| Formula | Case | Method | Remark | Result |
|---|---|---|---|---|
| bare (110) face of RuAl | O atom (in CHO2; bonded to C, and to Al and Ru of the surface) of reacted HCOOH (split into CHO2 (on Al and Ru) and H (on Ru)), coverage 1.00 per nm² | r2SCAN ΔSCF on r2SCAN+rVV10 geometries | its lab check passed, but had no case like this; other products may be lower | O 1s core-level binding energy relative to E_F (calibrated against one experimental peak) 531.30 eV |
| fluorinated monoclinic HfO2(-111) surface (18.3 F/nm²) | O atom (bonded to Ru, and to Hf of the surface) of intact adsorbed RuO4, coverage 0.76 per nm² | r2SCAN ΔSCF on r2SCAN+rVV10 geometries | its lab check passed, but had no case like this; the surface is metastable, as it has a lower form; a bond of the surface opens; less sure, as electrons probably drifted into a level that the hole pulls down | O 1s BE (vs. E_vac of the adsorbate-free surface, one-point calibration to experiment) 539.09 eV; O 1s BE shift from the substrate signal 1.25 eV; final-state (screening) contribution to the O 1s binding energy shift from the substrate line -0.16 eV |
| bare m-ZrO2(-111) surface | surface O atom (bonded to 3 Zr, and to Hf of the adsorbate; 0.3 Å below the adsorbate-free surface's top heavy atom) beside intact adsorbed HfCp(NMe2)3, coverage 0.75 per nm² | PBEsol ΔSCF on r2SCAN+rVV10 geometries | its lab check passed, but had no case like this | O 1s BE (vs. E_vac of the adsorbate-free surface, one-point calibration to experiment) 535.13 eV; O 1s BE shift from the substrate signal -0.21 eV |
| α-cristobalite SiO2(101) with 4.9 single silanols per nm² | surface O atom (bonded to Si, and to Si of the adsorbate; 0.4 Å below the adsorbate-free surface's top heavy atom) beside the adsorbed product of the step O-SiMe3* + SiCl4 → O-SiCl3* + SiMe3Cl (earlier: SiMe3(NMe2) binds at O-H and loses NMe2 as HNMe2), coverage 0.61 per nm² | HSE06 ΔSCF on r2SCAN+rVV10 geometries | its lab check passed, but had no case like this; the product may have lower forms | O 1s BE (vs. E_vac of the adsorbate-free surface, one-point calibration to experiment) 538.40 eV; O 1s BE shift from the substrate signal 0.44 eV |
| (10-10) surface of AlN with one OH group bound to each outermost aluminum atom and one hydrogen atom to each outermost nitrogen atom | O atom (in ClMoO2; bonded to Mo; one of 2 alike) of the adsorbed product of the step O-H* + MoO2Cl2 → O-MoO2Cl* + HCl, coverage 1.08 per nm² | HSE06 ΔSCF on r2SCAN+rVV10 geometries | its lab check passed, but had no case like this; the surface is metastable, as it has a lower form; the product may have lower forms | O 1s BE (vs. E_vac of the adsorbate-free surface, one-point calibration to experiment) 535.79 eV |
| bare Ir(111) slab | O atom (bonded to H and C) of intact adsorbed EtCOOH, coverage 0.98 per nm² | PBEsol ΔSCF on r2SCAN+rVV10 geometries | its lab check passed, but had no case like this | O 1s core-level binding energy relative to E_F (calibrated against one experimental peak) 533.00 eV |
| amorphous Al2O3 bearing 7.2 fluorine atoms per square nanometer | O atom (bonded to H and C; donating an H bond to F) of intact adsorbed acetylacetone (enol), coverage 0.90 per nm² | HSE06 ΔSCF on r2SCAN+rVV10 geometries | its lab check passed, but had no case like this; one small patch, and a learned potential made the glass; the surface is metastable, as it has a lower form | O 1s BE (vs. E_vac of the adsorbate-free surface, one-point calibration to experiment) 539.82 eV; O 1s BE shift from the substrate signal 2.11 eV |
| bare C54-phase TiSi2(001) | O atom (bonded to C, and to Si and Ti of the surface) of intact adsorbed acetic acid, coverage 0.64 per nm² | r2SCAN ΔSCF on r2SCAN+rVV10 geometries | its lab check passed, but had no case like this; the thin slab distorts; the surface is metastable, as it has a lower form | O 1s core-level binding energy relative to E_F (calibrated against one experimental peak) 532.08 eV |